Task: estimate the r2SCAN result for SrHf(AsO4)2 (space group C2/m).
Answer: Pugh's ductility index (B/G) 1.51, longitudinal wave velocity 4.62 km/s, shear sound velocity 2.74 km/s, average elastic wave velocity vm 3.04 km/s, TD 368 K and minimum lattice thermal conductivity 0.93 W/m·K

Task: estimate the r2SCAN+rVV10 result for CuIn2Se4 (space group I-4) (remark: metallic, and in good metals electrons carry most of the heat).
Answer: Pugh's ductility index (B/G) 2.81, longitudinal wave velocity 3.19 km/s, shear sound velocity 1.57 km/s, average elastic wave velocity vm 1.76 km/s, TD 178 K and minimum lattice thermal conductivity 0.40 W/m·K